When an O atom (bonded to 3 In and 1 Zn; 3.33 Å from the defect) at an O vacancy (charge +2; the missing O was bonded to 2 In and 1 Zn; nearest metals Zn at 2.2 Å, In at 2.3 Å, In at 2.7 Å, Zn at 3.2 Å and In at 3.3 Å) in amorphous In-Ga-Zn oxide (In:Ga:Zn = 5:1:3) is calculated with DFT (r2SCAN) (remark: such values missed their lab check; a learned potential made the glass), the ¹⁷O quadrupolar coupling constant C_Q is 3.38 MHz and the EFG asymmetry parameter η is 0.73.